yttrium trichloride (YCl<sub>3</sub>), 2D sheet | PBEsol | a-axis length 6.848 Å | average nearest-neighbour interatomic distance 2.626 Å | distance between the outermost atomic planes 2.976 Å
AlIn<sub>3</sub>P<sub>3</sub>As [P3m1] | GW (G0W0 from PBE) | theoretical smallest valence-to-conduction band gap at the same k-point 1.225 eV
Be [P63/mmc] | PET-OMAD-S (machine-learned potential) (remark: without LO-TO splitting) | top zone-centre optical mode 701 cm^-1
Pt2P [Fm-3m] | PET-OMat-S (machine-learned potential) | ΔH<sub>f</sub> -0.25 eV atom⁻¹
Sn<sub>4</sub>PbSe<sub>5</sub> [I4/mmm], -0.8% biaxial strain in the (001) plane | optB88-vdW | strain energy E<sub>s</sub> 1.442 meV per atom | direction-averaged in-plane stress σ<sub>ip</sub> (positive for tension) -1.052 GPa
La2ScAlO6 [R-3], -1.6% biaxial strain in the (0001) plane | SCAN | strain energy E<sub>s</sub> 8.087 meV per atom | direction-averaged in-plane stress σ<sub>ip</sub> (positive for tension) -6.534 GPa
InPbI3 [Cmcm] | PBEsol | m<sub>e</sub>* 0.32 m₀
FeLa<sub>2</sub>O<sub>4</sub> [I4/mmm] | LDA | DOS within ~0.2 eV of E<sub>F</sub> 0.332 states/eV per atom | near-E<sub>F</sub> spin polarization -53.67 % | largest local spin magnetic moment μ<sub>spin</sub> 2.391 Bohr magnetons
ZnCu<sub>2</sub>GeTe<sub>4</sub> [I-42m], +0.5% biaxial strain in the (001) plane | r²SCAN | V/N 27.3 Å3/atom
HfSTe, sheet, -0.5% biaxial strain in its plane | LDA | E<sub>vac</sub> − E<sub>F</sub> 5.00 eV
Ga<sub>4</sub>AlP<sub>2</sub>Bi<sub>3</sub> [R3m] | PET-OMat-S (machine-learned potential) | lowest zone-center optical phonon frequency (negative if imaginary) 25.73 cm^-1
zinc-blende SiGe, +1.6% biaxial strain in the (001) plane | Tersoff (force field) | V/N 21.7 Å3/atom